{"formula": "tetragonal (P42/nmc) HfO2 with Eu on 6.25% of the cation sites and compensating vacancies on 1.56% of the O sites", "case": "stress-free, one quasi-random Hf30Eu2O63 cell", "xc": "PBEsol", "remark": "not checked against measurements; the tetragonal cell is distorted, and is tetragonal only on average; 4f levels left out", "computed band gap (counting any defect levels) [eV]": 4.33}
{"formula": "bilayer of α-In2Se3-type Al2Se3 (fourfold side down) in AbBcA BaAcB stacking", "case": "site order: bottom to top, uppercase = anion", "xc": "rev-vdW-DF2 with spin-orbit coupling", "remark": "not checked against measurements; rough, as the gap is nearly or fully closed", "computed band gap [eV]": 0.06}
{"formula": "polar o-Hf0.5Zr0.5O2 with 6.25% of the cations replaced by Ca and 3.12% of the O sites left vacant as compensation", "case": "in-plane lattice fixed to the polar phase's (111) plane at -2% biaxial strain, most stable orientation of this phase, one Hf15Zr15Ca2O62 special quasirandom structure", "xc": "HSE06 on r2SCAN+rVV10 geometries", "remark": "not checked against measurements", "computed band gap (counting any defect levels) [eV]": 5.12}